Calculated properties

Task: estimate the r²SCAN+rVV10 result for hexagonal SnKAs (space group #186).
Answer: ΔE$_{f}$ -0.50 eV atom⁻¹